Computed values

[r²SCAN] non-crystalline In-Zn oxide of metal composition In:Zn = 1:5, Zn atom (bonded to 3 O; to 4 O without the defect; 3.40 Å from the defect) at an O vacancy with one H 2.2 Å away (charge -1; as H on metal; the missing O was bonded to 4 Zn; the metals nearest to the vacant site are Zn at 1.6 Å, Zn at 1.6 Å, Zn at 1.9 Å, Zn at 2.3 Å and Zn at 3.4 Å) (remark: such values missed their lab check; a learned potential made the glass; it may ionize in a larger cell; metals trap two of the electrons, and in HSE06 such forms are almost never as stable as charge +1): quadrupole coupling C_Q of ⁶⁷Zn = 54.8 MHz, field-gradient asymmetry η = 0.26
[LAK on r²SCAN geometries] amorphous Ga-Zn oxide (Ga:Zn = 1:2), O atom (of a hydroxyl; neighbours Ga at 1.90 Å (which has 4 O), Ga at 2.24 Å (5 O), Zn at 2.28 Å (4 O); H at 0.979 Å; 0.98 Å from the defect) at interstitial H (charge +1; as a hydroxyl; nearest metals Ga at 2.4 Å, Zn at 2.5 Å, Zn at 2.5 Å, Zn at 2.7 Å and Zn at 2.7 Å) (remark: such values missed their lab check; a learned potential made the glass; includes a lasting rearrangement of the glass; the sign means little, as η is near 1): quadrupole coupling C_Q of ¹⁷O = -5.93 MHz, field-gradient asymmetry η = 0.83
[optB88-vdW//rev-vdW-DF2] Al(CH3CH(CH2)CH3)F2 adsorbed on Al-terminated NiAl(100) (remark: the same calculation in rev-vdW-DF2 missed its lab check): adsorption energy (negative if bound) = -2.75 eV, formation energy (against Al(s), CH4(g), HF(g) and H2(g)) = -3.17 eV
[PBEsol] Ni (space group Fm-3m, No. 225), unsupported 1.73-nm-thick nanosheet with (100) faces, made, at 300 K, for charge transport in the [001] direction in a slab of 10 atomic planes (remark: not checked against measurements; a lower magnetic state may have been missed): ballistic conductance per width (Fermi level shifted by -0.2 eV) = 34.9 G₀/nm, ballistic conductance per width (Fermi level shifted by -0.1 eV) = 35.5 G₀/nm, ballistic conductance per width (Fermi level shifted by +0.1 eV) = 35.4 G₀/nm, ballistic conductance per width (Fermi level shifted by +0.2 eV) = 29.3 G₀/nm
[LAK with a full core hole on r²SCAN geometries] non-crystalline In-Zn oxide of metal composition In:Zn = 5:1, O atom (neighbours In at 2.06 Å (which has 5 O), Zn at 2.10 Å (4 O), Zn at 2.15 Å (5 O), In at 2.29 Å (5 O); 2.8 Å from the defect) at an O vacancy (charge +2; the missing O was bonded to 2 In and 1 Zn; nearest metals Zn at 2.3 Å, In at 2.5 Å, In at 2.9 Å, Zn at 3.2 Å and In at 3.2 Å), broadening of 1 eV, energy axis shifted so the ZnO peak matches experiment (remark: such values missed their lab check; a learned potential made the glass): onset of the O K-edge absorption (where the cross-section reaches 0.25 Mb) = 531.10 eV, centroid of the O K-edge absorption (over 528 to 548 eV) = 538.27 eV, peak energy of the O K-edge absorption (1st of 3 peaks) = 532.9 eV, peak energy of the O K-edge absorption (2nd of 3 peaks) = 540.1 eV, peak energy of the O K-edge absorption (3rd of 3 peaks) = 545.5 eV
[r²SCAN] CdSe(111) (space group F-43m, No. 216), Se atom 0.86 Å beneath the outermost atom on one side of a stepped slab, thickness 21.2 Å, in-plane cell 8.67 Å × 8.67 Å, cell angle 60° (remark: may depend on the slab's thickness): Bader charge = -0.74 e, shortest Se-Cd distance = 2.594 Å
[r²SCAN+rVV10] saturated AlN(10-10) with one Al–OH bond per topmost Al and one N–H bond per topmost N, gain peak (mostly the O-H stretch of weakly hydrogen-bonded OH bonded to Al) in the infrared difference spectrum (after less before, reacting groups only, field normal to the surface, 20 cm-1 line width) of the step O-H* + MoO2Cl2 → O-MoO2Cl* + HCl, lateral cell size 0.9 nm² (remark: not checked against measurements; the product may have lower forms): infrared intensity gained (per cell, as that of one line of the same height) = 16 km/mol
[harmonic transition-state theory on optB88-vdW//rev-vdW-DF2] surface reaction Si2H6* → SiH3SiH2* + H* on CsCl-type RuSi (110), Ru/Si-terminated, carrying 13.4 O per nm² beforehand, simulation cell of 0.97 nm² in the surface plane (remark: the same calculation in rev-vdW-DF2 missed its lab check on clean surfaces' barriers; the surface itself rearranges; it may split as it lands; the layer has a lower arrangement that the search missed; the saddle has no imaginary mode on a rigid slab; may include a further rebuilding of the surface; DFT didn't follow the whole path): log10 of the forward rate constant in s⁻¹ (200 °C) = 8.5, log10 of the forward rate constant in s⁻¹ (300 °C) = 8.9, log10 of the forward rate constant in s⁻¹ (400 °C) = 9.1
[DD-r²SCAN] bixbyite In2O3 (space group Ia-3, No. 206), complex formed by Mo incorporated on the In sublattice and a vacancy on the In sublattice (MoIn–VIn), In sites: CN = 6 to O, d_avg = 2.18 Å, and CN = 6 to O, d_avg = 2.19 Å, M = 1 μB (q = +1), 0 μB (q = 0) (remark: one charge is never the lowest (negative U); such values missed their lab check): vertical emission energy if radiative (electron capture at charge +1) = 0.68 eV, vertical photoionization energy (electron release from charge 0) = 3.03 eV
[r²SCAN] WSe2, primary knock-on tungsten atom, 2H stacking, CN = 6 (Se), 150-atom cell, 0 K, cell parameters from r2SCAN+rVV10, launched in the [1 -0.71 -0.29 -0.73] direction, 24° off the nearest bond, miss distance 1.0 Å from the Se atom 2.3 Å in front, one MD trajectory, 27.1 eV PKA (remark: not checked against measurements): potential energy over the perfect crystal's (at the trajectory's highest frame) = 20.95 eV
[r²SCAN+rVV10] amorphous InGaZnO4 slab bearing 6.9 OH per square nanometer of surface, band of the Ti-Cl stretch of Cl bonded to Ti (mixed with the Ti-Cl stretch of Cl bonded to Ga and Ti; Zn-O stretch of OH bonded to two Zn; the lower in wavenumber of 2 such; one mode per cell) at the reacting site after the step O-H* + TiCl4 → O-TiCl3* + HCl, lateral cell size 1.2 nm² (remark: such values missed their lab check in r2SCAN+rVV10; one small patch, and a learned potential made the glass; the product may have lower forms; less sure, as it couples to atoms that were held): harmonic wavenumber = 381 cm-1, harmonic wavenumber with D in place of H = 364 cm-1
[r²SCAN] HfSi2 (space group Cmcm, No. 63), freestanding 1.3-nm-diameter nanowire oriented along the [001] direction, modeled as a periodic Hf10Si20 cell of 30 atoms: share of the bulk's bonds lost in the ideal cut (bonds of up to 3.23 Å) = 18 %, share of undercoordinated atoms in the ideal cut = 67 %
[LAK on r²SCAN geometries] Zn-site-doped ZnTe (F-43m) with 2.8×10²⁰ Al atoms per cm³ (1.56% of that sublattice), ordered neutral dopants, r2SCAN+rVV10 lattice parameters of the pristine host, spin-orbit coupling neglected (remark: not checked against measurements): dopant scattering potential for electrons (rms matrix element times cell volume, between states 0.90 Å⁻¹ apart and 0.42 eV from the band edge) = 140 eV Å³
[HSE06-D3(BJ)//r²SCAN+rVV10] monoclinic HfO2(-111), bare, reaction SiMe3(NHSiMe3) → SiMe3* + NHSiMe3* (dissociative adsorption), periodic cell with a 1.31 nm² cross section: computed gap of the thin slab with its surface states (before the step) = 5.62 eV, highest occupied level of the slab (before the step, relative to vacuum) = -7.55 eV, lowest unoccupied level of the slab (before the step, relative to vacuum) = -1.94 eV, computed gap of the thin slab with its surface states (at the transition state) = 4.57 eV, computed gap of the thin slab with its surface states (with the products adsorbed) = 5.38 eV
[r²SCAN] non-crystalline In-Ga oxide of metal composition In:Ga = 3:1, In atom (bonded to 5 O; 3.48 Å from the defect) at an O vacancy (charge +2; the missing O was bonded to 2 In and 1 Ga; nearest metals In at 2.3 Å, Ga at 2.3 Å, In at 2.4 Å, Ga at 3.2 Å and In at 3.4 Å) (remark: not checked against measurements; a learned potential made the glass; includes a lasting rearrangement of the glass; without the cell's charged background, about 0.2 eV higher per unit of positive charge; with the core hole its sign may differ): initial-state In 1s binding-energy shift (relative to its element's mean in the defect-free film) = 0.10 eV, initial-state In 1s binding-energy shift (relative to the same atom without the defect) = 0.04 eV
[LAK on r²SCAN geometries] amorphous indium gallium zinc oxide with an atomic ratio of In:Ga:Zn = 3:2:1, O atom (bonded to 2 In and 1 Ga at 1.85 to 2.19 Å), defect-free, melt-quenched sample 4 (remark: such values missed their lab check; a learned potential made the glass): quadrupole coupling C_Q of ¹⁷O = 4.16 MHz